{"formula": "Sb2SeO6", "sg": "Ccce, no. 68", "xc": "TASK", "strong-absorption onset (α = 10 μm⁻¹) [eV]": 3.977, "589 nm reflectivity [%]": 15.66, "real part of the complex refractive index at 589 nm": 2.310, "extinction coefficient at 589 nm": 0.000, "real part of the complex refractive index at 193 nm": 2.670, "extinction coefficient at 193 nm": 1.396}
{"formula": "SrCa2CuSi2O8", "sg": "P-3m1, no. 164", "xc": "BLYP", "remark": "doubtful: it includes the strain energy of another functional's geometry", "ΔH_f [eV atom⁻¹]": -2.7}
{"formula": "ZrB12", "sg": "Fm-3m, no. 225", "xc": "PET-OMat-S (machine-learned potential)", "lowest q = 0 optical phonon frequency ν_opt (minus sign if imaginary) [cm^-1]": 189.1}
{"formula": "LuSi2", "sg": "I41/amd, no. 141", "xc": "r2SCAN+D3(BJ)", "ΔH_f [eV atom⁻¹]": -0.5}